DFT (r2SCAN) run on a-InGaZnO₄ (cooling rate 3 K/ps), Zn atom (bonded to 4 O at 1.88 to 2.22 Å), pristine, quenched model 2 (remark: such values missed their lab check; a learned potential made the glass) finished: quadrupole coupling C_Q of ⁶⁷Zn = 32.6 MHz, field-gradient asymmetry η = 0.78